Calculated properties

MgCoTeO6 [P-31c] | r²SCAN+U | electric field gradient Vzz at Mg -0.30 ×10²¹ V/m² | ηQ(Mg) 0.01 | Mg NQCC (absolute value) 1.42 MHz | highest NQR transition frequency for Mg 0.427 MHz | electric field gradient Vzz at Co 13.6 ×10²¹ V/m² | ηQ(Co) 0.01
CuYTe2 [#62] | r²SCAN+rVV10 | electric field gradient Vzz at Y 0.56 ×10²¹ V/m² | ηQ(Y) 0.36 | electric field gradient Vzz at Cu -2.31 ×10²¹ V/m² | ηQ(Cu) 0.85 | Cu NQCC (absolute value) 12.3 MHz | highest NQR transition frequency for Cu 6.84 MHz
LaMg2Ni3 [P6/mmm] | r2SCAN | electric field gradient Vzz at La -6.17 ×10²¹ V/m² | ηQ(La) 0.00 | La NQCC (absolute value) 30.7 MHz | highest NQR transition frequency for La 6.58 MHz | electric field gradient Vzz at Mg -2.52 ×10²¹ V/m² | ηQ(Mg) 0.00
BeCuCsS2 [#67] | r2SCAN | electric field gradient Vzz at S 3.55 ×10²¹ V/m² | ηQ(S) 0.36 | S NQCC (absolute value) 5.96 MHz | highest NQR transition frequency for S 3.05 MHz
Sr2CaSi2 [Immm] | r2SCAN | electric field gradient Vzz at Sr 2.42 ×10²¹ V/m² | ηQ(Sr) 0.89 | Sr NQCC (absolute value) 17.9 MHz | highest NQR transition frequency for Sr 2.78 MHz | electric field gradient Vzz at Ca 7.55 ×10²¹ V/m² | ηQ(Ca) 0.15
RbSbSO4F2 [#33] | r2SCAN | electric field gradient Vzz at Rb 2.30 ×10²¹ V/m² | ηQ(Rb) 0.33 | Rb NQCC (absolute value) 7.41 MHz | highest NQR transition frequency for Rb 3.77 MHz | electric field gradient Vzz at Sb -37.2 ×10²¹ V/m² | ηQ(Sb) 0.21
TiIrGa5 [P4/mmm] | r2SCAN | electric field gradient Vzz at Ti -2.08 ×10²¹ V/m² | ηQ(Ti) 0.00 | Ti NQCC (absolute value) 12.4 MHz | highest NQR transition frequency for Ti 2.67 MHz
Fe2Sr3O5Cl2 [#139] | r²SCAN+U | electric field gradient Vzz at Fe 5.64 ×10²¹ V/m² | ηQ(Fe) 0.00 | electric field gradient Vzz at Cl 0.91 ×10²¹ V/m² | ηQ(Cl) 0.00 | Cl NQCC (absolute value) 1.80 MHz | highest NQR transition frequency for Cl 0.901 MHz
SnPt2Pd4 [#12] | r2SCAN | electric field gradient Vzz at Sn -2.17 ×10²¹ V/m² | ηQ(Sn) 0.30
NbYB4 [#71] | r2SCAN | electric field gradient Vzz at Y -3.26 ×10²¹ V/m² | ηQ(Y) 0.73 | electric field gradient Vzz at Nb 4.85 ×10²¹ V/m² | ηQ(Nb) 0.02 | Nb NQCC (absolute value) 37.5 MHz | highest NQR transition frequency for Nb 6.25 MHz
Rb3HPo [#221] | r²SCAN+rVV10 | electric field gradient Vzz at Rb -3.17 ×10²¹ V/m² | ηQ(Rb) 0.00 | Rb NQCC (absolute value) 10.2 MHz | highest NQR transition frequency for Rb 5.12 MHz | electric field gradient Vzz at H 0.00 ×10²¹ V/m² | electric field gradient Vzz at Po 0.00 ×10²¹ V/m²
NaYPuCl6 [P-31c] | r²SCAN+U | electric field gradient Vzz at Na 0.101 ×10²¹ V/m² | ηQ(Na) 0.00 | Na NQCC (absolute value) 0.254 MHz | highest NQR transition frequency for Na 0.127 MHz | electric field gradient Vzz at Y 0.64 ×10²¹ V/m² | ηQ(Y) 0.00
Rb2BiWO8P [#73] | r2SCAN | electric field gradient Vzz at Rb -5.43 ×10²¹ V/m² | ηQ(Rb) 0.50 | Rb NQCC (absolute value) 17.5 MHz | highest NQR transition frequency for Rb 9.12 MHz | electric field gradient Vzz at Bi -5.46 ×10²¹ V/m² | ηQ(Bi) 0.91
CuZrSiP [#129] | r2SCAN | electric field gradient Vzz at Zr 2.29 ×10²¹ V/m² | ηQ(Zr) 0.00 | Zr NQCC (absolute value) 9.75 MHz | highest NQR transition frequency for Zr 2.92 MHz | electric field gradient Vzz at Cu 1.40 ×10²¹ V/m² | ηQ(Cu) 0.00
RhPa2C2 [#139] | r2SCAN | electric field gradient Vzz at Rh -18.2 ×10²¹ V/m² | ηQ(Rh) 0.00 | electric field gradient Vzz at C 0.42 ×10²¹ V/m² | ηQ(C) 0.00
PdRh2Hf3 [#123] | r2SCAN | electric field gradient Vzz at Rh -1.14 ×10²¹ V/m² | ηQ(Rh) 0.00 | electric field gradient Vzz at Pd 1.03 ×10²¹ V/m² | ηQ(Pd) 0.00 | Pd NQCC (absolute value) 16.5 MHz | highest NQR transition frequency for Pd 4.95 MHz
CrNaK2Br6 [#14] | r²SCAN+U+rVV10 | electric field gradient Vzz at K -0.68 ×10²¹ V/m² | ηQ(K) 0.28 | K NQCC (absolute value) 0.994 MHz | highest NQR transition frequency for K 0.503 MHz | electric field gradient Vzz at Na 0.102 ×10²¹ V/m² | ηQ(Na) 0.77
ZnSr2O2IBr [#107] | r²SCAN+rVV10 | electric field gradient Vzz at Zn 14.1 ×10²¹ V/m² | ηQ(Zn) 0.00 | Zn NQCC (absolute value) 41.7 MHz | highest NQR transition frequency for Zn 12.5 MHz | electric field gradient Vzz at O 6.14 ×10²¹ V/m² | ηQ(O) 0.46
Na2RhTeO6 [R3] | r2SCAN | electric field gradient Vzz at Rh -18.5 ×10²¹ V/m² | ηQ(Rh) 0.36 | electric field gradient Vzz at Te 6.24 ×10²¹ V/m² | ηQ(Te) 0.45
In2CuNiLa [#129] | r2SCAN | electric field gradient Vzz at La 5.25 ×10²¹ V/m² | ηQ(La) 0.00 | La NQCC (absolute value) 26.1 MHz | highest NQR transition frequency for La 5.60 MHz | electric field gradient Vzz at Ni -0.16 ×10²¹ V/m² | ηQ(Ni) 0.00
InTiZr6 [#123] | r2SCAN | electric field gradient Vzz at Ti -2.59 ×10²¹ V/m² | ηQ(Ti) 0.04 | Ti NQCC (absolute value) 15.5 MHz | highest NQR transition frequency for Ti 3.32 MHz | electric field gradient Vzz at In 4.25 ×10²¹ V/m² | ηQ(In) 0.04
AlZnPtRh [#99] | r2SCAN | electric field gradient Vzz at Rh 0.53 ×10²¹ V/m² | ηQ(Rh) 0.00 | electric field gradient Vzz at Zn 0.46 ×10²¹ V/m² | ηQ(Zn) 0.00 | Zn NQCC (absolute value) 1.36 MHz | highest NQR transition frequency for Zn 0.407 MHz
Co7Sc4Si6 [#229] | r2SCAN | electric field gradient Vzz at Sc 5.55 ×10²¹ V/m² | ηQ(Sc) 0.01 | Sc NQCC (absolute value) 29.5 MHz | highest NQR transition frequency for Sc 6.33 MHz | electric field gradient Vzz at Si 1.74 ×10²¹ V/m² | ηQ(Si) 0.00
Hf2Cd [I4/mmm] | r2SCAN | electric field gradient Vzz at Hf -0.92 ×10²¹ V/m² | ηQ(Hf) 0.00 | Hf NQCC (absolute value) 74.7 MHz | highest NQR transition frequency for Hf 16.0 MHz | electric field gradient Vzz at Cd -12.0 ×10²¹ V/m² | ηQ(Cd) 0.00
AuSe6Cl2 [#2] | r²SCAN+rVV10 | electric field gradient Vzz at Cl 17.4 ×10²¹ V/m² | ηQ(Cl) 0.09 | Cl NQCC (absolute value) 34.5 MHz | highest NQR transition frequency for Cl 17.3 MHz
LaBN2 [#167] | r2SCAN | electric field gradient Vzz at La 21.7 ×10²¹ V/m² | ηQ(La) 0.29 | La NQCC (absolute value) 108 MHz | highest NQR transition frequency for La 23.0 MHz | electric field gradient Vzz at B 2.69 ×10²¹ V/m² | ηQ(B) 0.05
NiCoSc2 [#123] | r2SCAN | electric field gradient Vzz at Sc 0.50 ×10²¹ V/m² | ηQ(Sc) 0.32 | Sc NQCC (absolute value) 2.65 MHz | highest NQR transition frequency for Sc 0.561 MHz | electric field gradient Vzz at Co -1.60 ×10²¹ V/m² | ηQ(Co) 0.00
LaRhPdSnSb [P4/nmm] | r2SCAN | electric field gradient Vzz at Pd 0.63 ×10²¹ V/m² | ηQ(Pd) 0.00 | Pd NQCC (absolute value) 10.1 MHz | highest NQR transition frequency for Pd 3.02 MHz | electric field gradient Vzz at Sn -6.58 ×10²¹ V/m² | ηQ(Sn) 0.00
BiSnO2F [P21/m] | r2SCAN | electric field gradient Vzz at F -3.97 ×10²¹ V/m² | ηQ(F) 0.28
SnHfSb [#129] | r2SCAN | electric field gradient Vzz at Sb 3.50 ×10²¹ V/m² | ηQ(Sb) 0.00 | Sb NQCC (absolute value) 46.0 MHz | highest NQR transition frequency for Sb 13.8 MHz
Sn2PTe [#166] | r²SCAN+rVV10 | electric field gradient Vzz at Sn 1.48 ×10²¹ V/m² | ηQ(Sn) 0.00 | electric field gradient Vzz at P -1.04 ×10²¹ V/m² | ηQ(P) 0.00 | electric field gradient Vzz at Te 13.2 ×10²¹ V/m² | ηQ(Te) 0.00
Zn15Rh2La2 [#166] | r2SCAN | electric field gradient Vzz at La -1.75 ×10²¹ V/m² | ηQ(La) 0.00 | La NQCC (absolute value) 8.72 MHz | highest NQR transition frequency for La 1.87 MHz | electric field gradient Vzz at Rh 3.05 ×10²¹ V/m² | ηQ(Rh) 0.00